Calculated properties

PET-OMat-S (machine-learned potential) run on Ti₂N₂FBr, 2D slab, under an in-plane biaxial strain of +1.5% finished: energy difference ΔE with respect to the unstrained lattice = 5.986 meV per atom, mean in-plane stress (σxx + σyy)/2 (negative in compression) = 2.910 N/m
rev-vdW-DF2 run on Ge3BiGaTe6 in R3m, +2.4% biaxial strain in the (0001) plane finished: energy difference ΔE with respect to the unstrained lattice = 5.847 meV per atom, average in-plane stress (σxx + σyy)/2 (tensile > 0) = 1.344 GPa
SevenNet-0 (machine-learned potential) run on W₃Mo₂Si₁₀ in C2/m, no. 12, uniaxially strained by +3% along [010], zero transverse strain finished: energy difference ΔE with respect to the unstrained lattice = 9.782 meV per atom, longitudinal stress in uniaxial tension (+) or compression (−) = 7.401 GPa
DFT (PBE) run on NbCoSn in F-43m, -0.75% biaxial strain in the (001) plane finished: energy difference ΔE with respect to the unstrained lattice = 2.099 meV per atom, average in-plane stress (σxx + σyy)/2 (tensile > 0) = -2.442 GPa
PBE+D3(BJ) run on Hf₂S₂SeTe in P3m1, no. 156, under biaxial strain of +2.4% in the (0001) plane, other dimensions fixed finished: energy difference ΔE with respect to the unstrained lattice = 11.28 meV per atom, average in-plane stress (σxx + σyy)/2 (tensile > 0) = 3.316 GPa
PET-OMat-S (machine-learned potential) run on Li₂Sr₆SbAsO₁₂ in R3̄, no. 148, under biaxial strain of +1.6% in the (112̄0) plane, other dimensions fixed finished: energy difference ΔE with respect to the unstrained lattice = 4.603 meV per atom, average in-plane stress (σxx + σyy)/2 (tensile > 0) = 3.131 GPa
Tersoff (force field) run on hexagonal-diamond Ge, +2.4% [112̄0] uniaxial strain finished: energy difference ΔE with respect to the unstrained lattice = 5.825 meV per atom, longitudinal stress in uniaxial tension (+) or compression (−) = 3.396 GPa
DFT (PBE) run on KSrVO₄ in Pnma, no. 62, (100)-plane biaxial strain: +3% finished: energy difference ΔE with respect to the unstrained lattice = 8.531 meV per atom, average in-plane stress (σxx + σyy)/2 (tensile > 0) = 2.962 GPa
MACE-MPA-0 (machine-learned potential) run on tetragonal BaNi2As2 in I4/mmm, +1% uniaxial strain along [001] finished: energy difference ΔE with respect to the unstrained lattice = 0.229 meV per atom, longitudinal stress in uniaxial tension (+) or compression (−) = 0.346 GPa
r2SCAN+D3(BJ)-ATM run on Cd₃MgZn₂O₆ in P31m, no. 157, +1% [112̄0] uniaxial strain finished: energy difference ΔE with respect to the unstrained lattice = 0.342 meV per atom, longitudinal stress in uniaxial tension (+) or compression (−) = 0.787 GPa
MACE-MPA-0 (machine-learned potential) run on cubic perovskite BaMoO3 in Pm-3m, +2% biaxial strain in the (110) plane finished: energy difference ΔE with respect to the unstrained lattice = 7.479 meV per atom, average in-plane stress (σxx + σyy)/2 (tensile > 0) = 4.181 GPa
EAM (force field) run on Co2PdNi in R-3m, -1% biaxial strain in the (0001) plane finished: energy difference ΔE with respect to the unstrained lattice = 2.438 meV per atom, average in-plane stress (σxx + σyy)/2 (tensile > 0) = -3.282 GPa